Compound, System, Functional, Remark, Theoretical band gap [eV]
α-PbO2-type TiO2, "stress-free, space group Pbcn", HSE06 on r2SCAN+rVV10 geometries, not checked against measurements; the α-PbO2-type cell's phonons weren't tested, 4.23